DFT results

Task: estimate the r²SCAN+rVV10 result for bis(cyclopentadienyl)ruthenium adsorbed on a full inhibitor layer of acetylacetone (enol) (bound by Hacac → C5H7O2* + ½ H2; 2.5 per nm²), less one molecule per cell, on clean Ru(0001) (supercell area of 1.57 nm²).
Answer: shortest distance from the molecule's H to the surface's Ru 2.36 Å, height of the precursor's Ru above the undisturbed layer's top heavy atom 2.1 Å and net Bader charge of the adsorbed molecule 0.02 e